Computed values

Within r²SCAN, Zr5Al3C2 [P63/mmc, no. 194] is found to have a calculated band gap of 0.00 eV. Within r²SCAN, Sr2InAlO5 [P-1] is found to have a calculated band gap of 3.22 eV. Li4Si3(BF4)4F12 [R3] was studied in HSE06, where its calculated band gap equals 9.60 eV. Within r²SCAN, Co2CuGe3 [P4/mmm, no. 123] is found to have a calculated band gap of 0.00 eV. GdB2C [P42/mbc, no. 135] was studied in r²SCAN, where its calculated band gap equals 0.00 eV. Fe2P3O10Cl [C2] was studied in r²SCAN, where its calculated band gap equals 2.29 eV. orthorhombic zinc silicon nitride was studied in HSE06, where its calculated band gap equals 4.85 eV. bismuth zinc titanate (Bi2ZnTiO6) [P3, no. 143] was studied in G0W0 with spin-orbit coupling, where its calculated band gap equals 4.36 eV. Within r2SCANh, Cu3RuO4 [P-1, no. 2] is found to have a calculated band gap of 1.05 eV. BaV2O2F8 [P622] (no spin) was studied in HSE06, where its calculated band gap equals 5.57 eV. Within r²SCAN, Ti2Pt3Ag [P4/mmm, no. 123] is found to have a calculated band gap of 0.00 eV. IrTa2O7 [P4/mbm, no. 127] was studied in r2SCAN+rVV10, where its calculated band gap equals 0.00 eV.